DFT results

Formula	Case	Functional	Remark	Decadic logarithm of the uptake rate ratio r(Ru(0001))/r(HfO2) at 150 °C	Decadic logarithm of the uptake rate ratio r(Ru(0001))/r(HfO2) at 250 °C	Decadic logarithm of the uptake rate ratio r(Ru(0001))/r(HfO2) at 350 °C
clean Ru(0001) compared with amorphous HfO2 with an OH density of 6.7 nm⁻²	initial uptake of tetrakis(dimethylamido)hafnium after the inhibitor butanal (100 Pa; a full layer wherever it stays), partial pressure of the precursor: 10 Pa	transition-state theory on optB88-vdW//r2SCAN+rVV10 (no better than guessing on published processes)	r2SCAN+rVV10 missed its lab check on sticking probabilities; first steps on ideal surfaces, not a film's selectivity; one patch of a glass that a learned potential made; this approach missed its lab check on selectivity; uptake on HfO2 is rough; uptake on Ru(0001) may be too high	-14.3	-13.6	-13.1